PBEsol predicts that the band of the Si-O stretch of OH bonded to Si (mixed with the bend of OH bonded to Si; motion of the slab's own bonds; one mode per cell) at the reacting site before the step O-MoCl3(OH)* + H2O → O-MoCl2(OH)2* + HCl (earlier: MoCl5 binds at O-H and loses Cl as HCl, then H2O replaces the grafted group's Cl with OH, releasing HCl) on (101)-oriented alpha-cristobalite SiO2 with 4.9 Q3 Si-OH surface sites per nm² (1.6 nm² surface cell) has a d_avg of the bonds involved in the stretching mode of 1.630 Å.

PBEsol predicts that the band of the Si-H stretch of SiH bonded to three Si (4 modes per cell) beside the reacting site before the step GaCl3(g) → GaCl2* + Cl* (at two bonded surface atoms (bare Si and bare Si)) on otherwise H-passivated (110) surface of Si (1.3 nm² surface cell) has a d_avg of the bonds involved in the stretching mode of 1.509 Å.

r2SCAN+rVV10 gives the band of the symmetric C-H stretch of CH3 bonded to O (2 modes per cell) at the reacting site after the step N-H* + SiPh(OMe)3 → N-SiPh(OMe)2* + MeOH on β-Si3N4(0001) with surface densities of 6.0 nm⁻² for NH2 and 6.0 nm⁻² for NH (1.5 nm² surface cell) (remark: the product may have lower forms) a d_avg of the bonds involved in the stretching mode of 1.096 Å and an interatomic force constant along the bond axis, from the Cartesian Hessian of 29.0 eV/Å².

r2SCAN+rVV10 predicts that the band of the C-O stretch of CO bonded to Ni and Ru (2 modes per cell) at the reacting site after the step Ni(CO)4 → Ni(CO)3* + CO* on bare (0001)-oriented Ru (1.0 nm² surface cell) (remark: the product may have lower forms) has a d_avg of the bonds involved in the stretching mode of 1.167 Å and an interatomic force constant along the bond axis, from the Cartesian Hessian of 87.3 eV/Å².

r2SCAN+rVV10 gives the band of the O-H stretch of hydrogen-bonded OH bonded to two Al (the highest in wavenumber of 4 such; one mode per cell) at the reacting site after the step O-H* + (O)2HfCl2* → (O)3HfCl* + HCl (earlier: HfCl4 binds at O-H and loses Cl as HCl, then the grafted group loses Cl as HCl to another O-H) on OH-terminated α-Al2O3(0001) with 15.3 bridging OH nm⁻² (1.4 nm² surface cell) (remark: the product may have lower forms) a d_avg of the bonds involved in the stretching mode of 0.958 Å, an interatomic force constant along the bond axis, from the Cartesian Hessian of 50.1 eV/Å² and a H-bond contact distance between H and O of 2.19 Å.

r2SCAN+rVV10 gives the band of the Hf-O stretch of OH bonded to two Hf (mixed with the bend of OH bonded to two Hf; the higher in wavenumber of 2 such; one mode per cell) at the reacting site before the step O-HfCl3* + H2O → O-HfCl2(OH)* + HCl (earlier: HfCl4 binds at O-H and loses Cl as HCl) on hydroxylated (-111)-oriented monoclinic HfO2 surface with 2.3 × 10¹⁴ terminal and 2.3 × 10¹⁴ bridging OH per cm² (1.3 nm² surface cell) a d_avg of the bonds involved in the stretching mode of 2.047 Å and an interatomic force constant along the bond axis, from the Cartesian Hessian of 11.4 eV/Å².

r2SCAN+rVV10 gives the band of the C-H stretch of CH3 bonded to three Mo (one mode per cell) at the reacting site after the step OMe* → O* + CH3* (earlier: OMe is adsorbed alone) on bare Mo(110) (1.1 nm² cell) (remark: the product may have lower forms) a d_avg of the bonds involved in the stretching mode of 1.097 Å and an interatomic force constant along the bond axis, from the Cartesian Hessian of 29.6 eV/Å².

r2SCAN+rVV10 predicts that the band of the O-H stretch of weakly hydrogen-bonded OH bonded to Ge (one mode per cell) at the reacting site after the step O-H* + HfCl4 → O-HfCl3* + HCl on Ge(100)-(2×1), with one OH and one H on each dimer, and every OH on the same side of the row (1.3 nm² cell) (remark: the product may have lower forms) has a d_avg of the bonds involved in the stretching mode of 0.969 Å, an interatomic force constant along the bond axis, from the Cartesian Hessian of 47.5 eV/Å² and a H-bond contact distance between H and O of 2.53 Å.

PBEsol predicts that the band of the C-C stretch of CH bonded to two C and Ru (the lower in wavenumber of 2 such; one mode per cell) at the reacting site after the step RuCp2 → Ru(C5H5)* + C5H5* on bare Ir(111) (1.0 nm² cell) (remark: the product may have lower forms) has a d_avg of the bonds involved in the stretching mode of 1.429 Å.

PBEsol predicts that the band of the O-H stretch of weakly hydrogen-bonded OH bonded to Ga (one mode per cell) at the reacting site before the step O-H* + O-SiH2(NHtBu)* → (O)2SiH2* + tBuNH2 (earlier: SiH2(NHtBu)2 binds at O-H and loses NHtBu as tBuNH2) on a-InGaZnO4 terminated by OH at an areal density of 6.9 nm⁻² (1.2 nm² surface cell) (remark: one small patch, and a learned potential made the glass) has a d_avg of the bonds involved in the stretching mode of 0.973 Å.

rev-vdW-DF2 predicts that the band of the symmetric As-H stretch of AsH2 bonded to Si (one mode per cell) at the reacting site after the step AsH3(g) → AsH2* + H* (at the two atoms of one dimer (bare Si and bare Si)) on 2×1 reconstruction of clean Si0.75Ge0.25(001) (2.4 nm² surface cell) (remark: the product may have lower forms) has a d_avg of the bonds involved in the stretching mode of 1.541 Å.

PBEsol predicts that the band of the antisymmetric Hf-Cl stretch of Cl bonded to Hf and Ti (one mode per cell) at the reacting site after the step HfCl4 → HfCl3* + Cl* on bare TiN(100) (1.2 nm² cell) (remark: the product may have lower forms) has a d_avg of the bonds involved in the stretching mode of 2.371 Å.